{"formula": "In2Ca2I3Cl3", "sg": "Cm", "xc": "r2SCAN", "mean bond length at the Cl site for 2-fold coordination [angstrom]": 2.766, "mean bond length at the I site for 2-fold coordination [angstrom]": 3.134}
{"formula": "Rb2V2Br3Cl3", "sg": "Pm", "xc": "r2SCAN", "remark": "not the ground state; doubtful: two programs disagree under PBEsol", "mean bond length at the Cl site for 2-fold coordination [angstrom]": 2.484}
{"formula": "CdRbSbBr2Cl4", "sg": "C2", "xc": "r2SCAN", "mean bond length at the Cl site for 2-fold coordination [angstrom]": 2.654, "mean bond length at the Br site for 2-fold coordination [angstrom]": 2.815}
{"formula": "K3BrCl2F6", "sg": "C2/m", "xc": "PBEsol", "mean bond length at the Cl site for 2-fold coordination [angstrom]": 1.871, "mean bond length at the Br site for 2-fold coordination [angstrom]": 1.975}
{"formula": "CuSrLiClF5", "sg": "P1", "xc": "r2SCAN", "mean bond length at the Cl site for 2-fold coordination [angstrom]": 2.394}
{"formula": "Na3Fr2Cl5", "sg": "C2/m", "xc": "PBEsol", "mean bond length at the Cl site for 2-fold coordination [angstrom]": 2.770}
{"formula": "YCdRbBr5Cl", "sg": "P1", "xc": "HSE06", "mean bond length at the Cl site for 2-fold coordination [angstrom]": 2.668}
{"formula": "AlLuCl6", "sg": "C2", "xc": "HSE06+D3", "mean bond length at the Cl site for 2-fold coordination [angstrom]": 2.464}
{"formula": "Hf2S4BrCl3", "sg": "P1", "xc": "HSE06+D3", "mean bond length at the Cl site for 2-fold coordination [angstrom]": 2.575}